Calculations on the oxygen vacancy with an added nitrogen atom near the interface of monoclinic HfO$_{2}$(001) deposited on amorphous SiO$_{2}$ (defect depth 1.5 Å from interface 1, host m-HfO$_{2}$) with HSE06 hybrid DFT (remark: one site in one model; includes a wider rearrangement of the stack; not checked against measurements) yield a detachment energy of nitrogen as a free atom, with the charge state staying at +1 of 4.16 eV.